Computed values

At the GGA-PBEsol level, the point defect Fe_Ga (site 3 of 3) in InGa3N4 [P3m1] (substitution level 1/12) shows a net spin magnetization integrated over the cell of 5.002 μ_B and a largest atomic spin magnetic moment of 3.715 μ_B.
At the RPBE level, Au4Pb2As3Sb [Cm] shows a computed band gap Eg of 0.00 eV.
At the r2SCAN+D3(BJ) level, a 2D sheet of γ-indium(II) selenide [R3m] (3-layer-thick film) shows a cleaving energy of 0.26 J/m2.
According to HSE06@PBE, the monoclinic gallia(100) surface (17.9 Å thick layer) has an ionization energy of 8.39 eV.